Simulation summary

[r²SCAN on r²SCAN+rVV10 geometries] freestanding (001)-oriented ZrO2 thin film 6 cation layers thick, cut from the ferroelectric orthorhombic Pca2_1 phase, polar axis c, 1×2 cell, with 2 × (OH⁻ added on the positive face and H⁺ added on the negative face) per 53 Å² cell (remark: not checked against measurements; rough, as the bare film leaves this phase): total-energy change per pair of compensating surface charges, relative to the bare film, with H2O consumed (negative if favored) = -1.503 eV
[r²SCAN on r²SCAN+rVV10 geometries] freestanding (011)-oriented Hf0.5Zr0.5O2 thin film 8 cation layers thick, cut from the ferroelectric orthorhombic Pca2_1 phase, polar axis c, Hf and Zr in alternate planes, 1×2 cell, with 3 × (F⁻ added on the positive face and O replaced by F on the negative face) per 75 Å² cell (remark: not checked against measurements; includes the effect of the field from its faces' net charge; rough, as the bare film leaves this phase): energy change relative to the clean slab per surface charge pair added, with HF uptake and H2O release (negative if favourable) = -2.144 eV
[r²SCAN on r²SCAN+rVV10 geometries] T-phase (P42/nmc) HfO2 (100) film with 8 layers of metal ions and vacuum on both sides, indexed on a 3.6 × 3.6 × 5.2 Å cell, with 3 × (O added as a peroxide) on each face per 37 Å² cell (remark: not checked against measurements; it may have no barrier to the lower form; rough, as the bare film leaves this phase; only metastable): E_ads per O bound as peroxide (vs. bare film + O2, negative if favorable) = 0.737 eV